Computed values

reaction Mo(PhEt)* → Mo* + PhEt* on Mo(321), PhEt: ethylbenzene
functional: RPBE//rev-vdW-DF2
remark: this method puts whole depositions too far uphill
reaction energy with each species adsorbed separately: -0.03 eV

CH2CO* → CH2C* + O* on Ru(0001)
functional: optB88-vdW//rev-vdW-DF2
remark: not checked against measurements
reaction energy with each species adsorbed separately: -1.09 eV

α-cristobalite SiO2(101) with 4.9 single Si-OH groups per nm², reaction O-SiMe2(NMe2)* + OH → O-SiMe2(NMeCH2)* + H2O (hydrogen abstraction by a radical; following O-H* + SiMe2(NMe2)2 → O-SiMe2(NMe2)* + HNMe2; the grafted Si is bonded to one O of the surface), 1.63 nm² supercell
functional: rev-vdW-DF2//r2SCAN+rVV10
remark: not checked against measurements
energy of reaction between isolated reactants and isolated products: -1.17 eV
reaction energy excluding product desorption (separated reactants to adsorbed products): -1.43 eV
desorption energy of the gaseous product: 0.26 eV

H2* dissociation to 2 H* on Ir(111) pre-covered with 9.7 O atoms/nm², supercell area of 1.03 nm²
functional: RPBE//rev-vdW-DF2
remark: not checked against measurements; the layer rearranges into a higher form than its reference, and a lower one may exist; the search may have missed a lower arrangement of the layer
reaction energy with each species adsorbed separately: 0.24 eV